DFT results

| Compound | Case | Functional | Remark | Binding energy of the Cl 2p3/2 photoemission line (zero at the Fermi level, calibrated using one measured line) [eV] |
|---|---|---|---|---|
| clean (0001) surface of cobalt | Cl atom (bonded to 3 Co of the surface; one of 2 alike) of reacted SiCl4 (split into Cl2Si (on Co) and 2 × Cl (on Co)), θ = 1.19 nm⁻² | r2SCAN ΔSCF on r2SCAN+rVV10 geometries | its lab check passed, but had no case like this; other products may be lower | 198.63 |